Nb4Rh5In in P4/mmm by r2SCAN meta-GGA => interband ε2 (3 eV) 18, interband ε2 (5 eV) 14
RbPuGeS3 in P2_1/m, No. 11 by HSE06 hybrid DFT => calculated least direct gap 1.49 eV